r2SCAN gives Au6In5 in C2/m, No. 12 a volume of 21.2 Å³ per atom.
r2SCAN gives YNi4InAl2 in R-3m, No. 166 a volume of 15.6 Å³ per atom.